Formula, System, Functional, Remark, Result
monoclinic HfO2, "tungsten–vacancy defect pair (WHf–VO), O site type: 4 × Hf at mean 2.20 Å, spin polarization 2 μB at q = +2 and 1 μB at q = +1, metastable minimum used for q = +2", HISS, the host also self-traps holes; such values missed their lab check, "PL FWHM (0 K, hole capture, initial charge +1) 0.49 eV"
Al2O3/Ga-terminated GaSb(001), O atom (bonded to 1 Al at 1.71 Å and 2 Ga at 1.97 to 2.03 Å; 0.4 Å into the GaSb from the interface) in a stack, r²SCAN ΔSCF on HSE06 geometries, atoms' shifts narrowly missed their lab check; one small model of the interface; includes this model's interface dipole, ΔEB(O 1s) referenced to the average line position inside the a-Al2O3 layer -2.07 eV
SiO2 on polar Al0.25Ga0.75N surfaces, "N atom (bonded to 1 Al at 1.93 Å, 1 Si at 1.97 Å and 3 Ga at 1.97 to 2.31 Å; bonded to the added Si; 3.6 Å into the Al0.25Ga0.75N from the interface at the metal face (0001) of Al0.25Ga0.75N) at a Ga dangling bond (backed by three N) with Si in place of the Ga (charge +2; 1.6 Å into the Al0.25Ga0.75N from the interface at the metal face (0001) of Al0.25Ga0.75N) in a stack", HSE06 ΔSCF, atoms' shifts narrowly missed their lab check; one small model of the interface, defect-induced shift in the N 1s binding energy of the same atom 1.57 eV
B substituting for Si at the coincidence interface of tetragonal WSi2(110) with Si-terminated 3C-SiC(111), "substituting on the most open Si site, one solute atom per 0.71 nm², matched at 4:9 surface cells, rotated by 0.2°, SiC strained by -1.7% and -2.5%", r²SCAN, "not checked against measurements; an idealized interface, with no sites tried inside the SiC", segregation energy from substitutional solution in the WSi2 bulk (negative when the solute is bound) 0.09 eV
amorphous oxide with a metal composition of In:Ga:Zn = 1:1:2, "Zn atom (neighbours O at 1.94, 1.96, 2.06 and 2.14 Å; nearest metal Zn at 2.86 Å), defect-free quenched configuration #7", r²SCAN, not checked against measurements; a learned potential made the glass, Zn 1s XPS binding energy shift (initial-state approximation) referenced to the mean of all Zn sites in the defect-free film 0.14 eV
"bare, unpassivated (100) TiN", "Cl atom (bonded to Ti of the surface) of reacted PCl3 (split into Cl2P (on Ti) and Cl (on Ti)), θ = 0.86 nm⁻²", RPBE ΔSCF on r²SCAN+rVV10 geometries, "its lab check passed, but had no case like this; other products may be lower", "Cl 2p3/2 core-level binding energy (CLBE, Fermi-level reference, aligned to one measured peak) 198.00 eV"
non-crystalline SiO2 with free OH at an areal density of 1.4 nm⁻², "etch step (*O)3Si(OH) + HF(g) → (*O)2SiF(OH) + *OH (HF breaking the Si-O back bond), Si site with initial Si-O bond lengths of 1.62, 1.63, 1.65 and 1.66 Å, cleavage of the 1.66 Å bond, 1.45 nm² surface cell", HSE06-D3(BJ)//r²SCAN+rVV10, "not checked against measurements; one patch of a glass that a learned potential made; one site of one small amorphous model; the surface is metastable, as it has a lower form", adsorption energy of the pre-reaction complex (negative if exothermic) -0.43 eV
the reactant complex of the gas-phase ligand exchange TiH2F2 + BH3 → TiH3F + BH2F, singlet, r²SCAN-D4//ωB97X-D3(BJ), not checked against measurements, ΔH_298 with respect to the isolated reactants -225.9 kJ/mol